Calculated properties

Calculations on tetragonal ordered Mg0.5Hg0.5I2 [P-4m2] (+1.5% biaxial strain in the (001) plane) with optB88-vdW yield a V/N of 40.8 Å^3/atom. Calculations on cubic W3Al [Pm-3n] with AM05 yield a N(E) within ~0.2 eV of EF of 0.411 states/eV per atom.